Computed values

Formula	Symmetry	Case	Theory	Remark	Result
zircon (ZrSiO4)	-	platinum interstitial defect (Pt_i)	HSE06 hybrid DFT	a lower state may be missing; a charge may not be stable; this method missed its lab check on levels	zero-phonon line for electron capture in charge state +1 3.44 eV; lattice relaxation energy for electron capture by the +1 charge state 1.60 eV; average phonon energy for electron capture in charge state +1 62 meV; HR factor S, lower limit (e⁻ capture, charge state +1) 25.6; classical energy barrier to non-radiative electron capture by the defect in charge state +1 0.53 eV; emission maximum assuming radiative electron capture by a center of charge +1 1.84 eV
gas-phase conversion of VCl4 to V(SiHCl2)Cl3 via silylation by SiH2Cl2 with release of HCl	-	-	PW6B95-D3(BJ)//ωB97X-D3(BJ)	not checked against measurements; spin-contaminated	activation enthalpy ΔH‡ at 298 K for the doublet pathway from isolated reactants 149.4 kJ/mol
amorphous oxide with a metal composition of In:Ga:Zn = 10:1:1	-	O atom (bonded to 3 In and 1 Zn at 2.03 to 2.28 Å), melt-quench model no. 6, without defects	LAK on r2SCAN geometries	such values missed their lab check; a learned potential made the glass	¹⁷O quadrupolar coupling constant C_Q -2.67 MHz
monoclinic Hf0.5Zr0.5O2 (P21/c) alloyed with Sc and Mo at 12.5% and 6.25% of the metal sites, respectively	-	stress-free, Hf13Zr13Sc4Mo2O64 SQS supercell, one configuration	r2SCAN meta-GGA	-	mean strain-clamped static permittivity, electronic plus ionic 20.4; smallest principal static relative permittivity, strain-clamped 16.3; median principal value of the static relative permittivity tensor, constant strain 21.3; greatest principal value of the static relative permittivity tensor at zero strain change 23.7
monoclinic hafnium oxide	-	lutetium replacing hafnium neighboring titanium replacing hafnium (Lu_Hf–Ti_Hf), charge +2, spin 3/2, about C1 symmetry, nucleus: O with 1 Ti at 1.83 Å, 1 Lu at 2.27 Å and 1 Hf at 2.32 Å, 2.55 Å from the atom with the most spin	HSE06 hybrid DFT	-	Fermi contact hyperfine coupling a_iso of ¹⁷O -11.5 MHz; uniaxial hyperfine constant b of the oxygen-17 nucleus (A∥ = a + 2b) 5.53 MHz; ∫(ρ↑ − ρ↓) dV over the atom's Voronoi cell 0.193 electrons; site-projected net spin of s character (PAW sphere) 0.006 electrons; PAW-sphere p spin population of the atom 0.173 electrons
Zn-O cleavage step in wet etching of In, Ga, Zn or Sn oxide (e.g. IGZO or ITO) with aqueous H3PO4 (cluster model Zn(OH)(H2O)2-OZn(OH)(H2O)2)	-	explicit solvation by 3 further H2O, 1 mol dm⁻³ etchant, mechanism in which the metal first coordinates the new ligand	ωB97M-V/SMD//B3LYP-D4	this method missed its lab check; the change with temperature is unreliable; the metal has fewer neighbors than in many solids, so may react far more easily than its film; the metal may hold too few waters; ωB97M-V's barriers on metals are below measured ones; forms with a further bridge, which can be much lower, were left out	ΔG‡ at 80 °C (maximum rise in G from the reactants or any prior minimum) 28.9 kJ/mol; base-10 logarithm of the per-bond Eyring rate in s⁻¹ at 80 °C and an etchant concentration of 1 mol L⁻¹ 8.6; ΔG‡ at 160 °C (maximum rise in G from the reactants or any prior minimum) 28.9 kJ/mol; base-10 logarithm of the per-bond Eyring rate in s⁻¹ at 160 °C and an etchant concentration of 1 mol L⁻¹ 9.5
CH3F adsorbed on Hf/N-terminated HfN(100)	-	-	detailed balance with unit sticking on r2SCAN+rVV10//rev-vdW-DF2	the same calculation in rev-vdW-DF2 missed its lab check on binding energies	desorption rate constant at 200 °C, log10(k/s⁻¹) 9.1; desorption rate constant at 300 °C, log10(k/s⁻¹) 10.0; desorption rate constant at 400 °C, log10(k/s⁻¹) 10.7
cubic Al3Lu	Pm-3m, no. 221	carbon interstitial defect neighboring a vacancy on the lutetium sublattice (C_i–V_Lu)	r2SCAN meta-GGA	not checked against measurements	formation energy relative to the most stable C site in the extreme Al-rich limit, where a native defect has zero formation energy 0.04 eV; formation energy relative to the most stable C site in the extreme Lu-rich limit, where a native defect has zero formation energy 3.06 eV; relative formation energy of C (most stable site = 0) at chemical potentials midway between the two limits 1.55 eV
NO adsorbed on fluorinated β-Ga2O3(010) with 2.9 terminal and 8.7 bridging F per nm²	-	associative (non-dissociative) adsorption at 0.73 nm⁻²	HSE06-D3//r2SCAN+rVV10	not checked against measurements; the surface is metastable, as it has a lower form	adsorption energy (negative if bound) -0.56 eV
uncovered (111) face of rhodium	-	band of the up-and-down vibration of H bonded to three Rh (one mode per cell) at the reacting site before the step Br* + H* → HBr (earlier: HBr dissociates at a bond to H), cell area 1.0 nm²	DFT (PBEsol)	such values missed their lab check in r2SCAN+rVV10	harmonic vibrational frequency 1138 cm^-1
p(2×2)-reconstructed Si(100) (initially bare, buckled dimers) after an uptake of 10.2 Cl atoms nm⁻²	-	one impact of a neutral 35 eV Ar atom, θ = 0°, impact point 0.1 Å from the uppermost Si atom, impact parameter 1.85 Å to an Cl at +1.0 Å and 0.10 Å to an Si at 0 Å relative to the top, T_s = 0 K	r2SCAN molecular dynamics	not checked against measurements; one trajectory, not a mean	number of the slab's bonds left broken between the atoms that remain, after relaxing 0.00; bond formation count in the slab between the remaining atoms, after relaxing 1
magnesium oxide	-	gallium replacing magnesium neighboring gallium replacing magnesium (Ga_Mg–Ga_Mg), charge -1, spin 1/2, about C2h symmetry, nucleus: Mg with 6 O at 2.07 to 2.12 Å, 4.23 Å from the atom with the most spin, mean of 2 alike	DD-PBE0 on HSE06 geometries	this charge is never the stable one; the isotropic part lacks core polarization	isotropic part of the ²⁵Mg hyperfine tensor -2.42 MHz; anisotropic ²⁵Mg hyperfine coupling constant b (A∥ = a + 2b) -0.19 MHz
CH3CH(CH3)OH* → CH3C(CH3)OH* + H* on Mo(110) precovered with 10.7 CO/nm²	-	surface cell area 1.12 nm²	RPBE//rev-vdW-DF2	the barrier may be too high, as the path starts above the reactants' lowest state; the layer rearranges into a higher form than its reference, and a lower one may exist; the barrier may be too low, as DFT didn't follow the whole path	saddle-point energy with respect to the gaseous reactant 3.03 eV
Zn substituting for Si near the a-SiO2/a-InGaZnO4 interface	-	2.1 Å from interface 2 in a-SiO2, coordinated by 4 O	HSE06 hybrid DFT	one site in one model	spin-only total magnetic moment of the supercell, charge state 0 0.00 μB; nearest-neighbor distance of the Zn atom, to O, charge state 0 1.866 Å; intrinsic atomic orbital charge, Zn atom, q = 0 1.53 e
bare Cu(100)	-	N atom (in C6H18N3Sn; bonded to 2 C and Sn; one of 2 alike) of reacted Sn(NMe2)4 (split into C6H18N3Sn (on Cu) and C2H6N (on Cu)), coverage 0.99 per nm²	PBEsol ΔSCF on r2SCAN+rVV10 geometries	not checked against measurements; other products may be lower	work-function-corrected N 1s binding energy shift (adsorbate-free surface Φ added) from N bonded to 2 C and Sn in tetrakis(dimethylamido)tin(IV) vapour -1.15 eV
surface reaction SiH3Cl* → SiH2Cl* + H* over IrSi(011), Si-terminated, axes b < a < c, with a preadsorbed Cl density of 8.9 per nm²	-	surface cell area 1.57 nm²	harmonic transition-state theory on rev-vdW-DF2	this method missed its lab check on clean surfaces' barriers; the saddle has no imaginary mode on a rigid slab; DFT didn't follow the whole path	log10 k_fwd (s⁻¹) at 200 °C 5.9; log10 k_fwd (s⁻¹) at 300 °C 6.8; log10 k_fwd (s⁻¹) at 400 °C 7.4
interstitial H in amorphous In2O3 (in cells of 150 atoms)	-	E_F at the CBM, referenced to ½H2	HSE06 (relaxed in HSE06)	a learned potential made the glass; not checked against measurements	standard deviation of the site-dependent formation energy for the charge state q = +1 0.26 eV; standard deviation of the formation energy over sites in charge state -1 (only hydride configurations counted for charge -1) 0.38 eV
a-InZnO (In:Zn = 1:2)	-	In atom (bonded to 6 O; 2.87 Å from the defect) at interstitial H (charge -1; as H on metal; nearest metals In at 1.8 Å, Zn at 1.9 Å, Zn at 2.1 Å, In at 2.9 Å and In at 2.9 Å)	r2SCAN meta-GGA	not checked against measurements; a learned potential made the glass; usually not the lowest form at this charge; without the cell's charged background, about 0.2 eV higher per unit of positive charge; with the core hole its sign may differ	initial-state In 1s core-level shift (CLS) from the mean In binding energy in the defect-free film 0.12 eV; defect-induced initial-state shift in the In 1s binding energy of the same atom 0.10 eV
cubic BAs	F-43m	Mn on B's site	HSE06 hybrid DFT	this method missed its lab check on levels	PL FWHM (300 K, electron capture, initial charge 0) 0.24 eV
a-InGaO (In:Ga = 2:1)	-	O atom (bonded to 1 In and 2 Ga; 2.84 Å from the defect) at interstitial H (charge -1; as H on metal; nearest metals In at 1.8 Å, In at 2.0 Å, In at 3.0 Å, In at 3.4 Å and Ga at 3.5 Å)	HSE06 on r2SCAN geometries	such values missed their lab check; a learned potential made the glass; usually not the lowest form at this charge; includes a lasting rearrangement of the glass	¹⁷O quadrupolar coupling constant C_Q 5.12 MHz
ZrCl4/Cl-covered GaN(0001), 3 Cl per 4 top Ga	-	associative (non-dissociative) adsorption at 0.95 nm⁻²	r2SCAN+rVV10	not checked against measurements; the slab has an unscreened polarization field; a bond of the surface opens	adsorption energy (negative if bound) -0.51 eV
monoclinic (P21/c) HfO2 with Sr on 3.12% of the cation sites, compensating vacancies on 1.56% of the O sites and uncompensated vacancies on 3.12% of the O sites	-	stress-free, one quasi-random Hf31SrO61 cell	r2SCAN meta-GGA	not checked against measurements	energy relative to the polar o-phase (Pca2_1) -39.3 meV per formula unit
In2O3 (Ia-3) with Mn on 3.12% of the In sites (9.5×10²⁰ cm⁻³)	-	periodic array of neutral dopants, site beside 6 O, at the undoped r2SCAN lattice, site symmetry 2, no spin-orbit coupling	r2SCAN meta-GGA	not checked against measurements; another form is close in energy, and other methods may prefer it	calculated Ē(lowest majority-spin Mn d gap level) − E_VBM 0.15 eV; calculated bottom of the lowest majority-spin Mn d level in the gap (above the valence band edge) 0.11 eV; calculated top of the lowest majority-spin Mn-d gap state relative to the VBM 0.21 eV; occupation of the lowest Mn d gap level in the majority-spin channel 100 %; share on Mn of the lowest majority-spin Mn d level in the gap 35 %
Ru(hfac)2(CO)2 adsorbed on Ru(0001) precovered with 13.2 Al per nm²	-	1.59 nm² cell, hfac: hexafluoroacetylacetonate	optB88-vdW//rev-vdW-DF2	the same calculation in rev-vdW-DF2 missed its lab check on clean surfaces; the surface itself rearranges; an adsorbed state may be short-lived; the search may have missed a lower arrangement of the layer	adsorption energy E_ads (negative = bound) -3.01 eV